{"formula": "Hf₃SnO₈", "sg": "P3m1", "case": "-2% biaxial strain in the (10-10) plane", "xc": "DFT-PBE", "electron effective mass m* [m₀]": 1.02}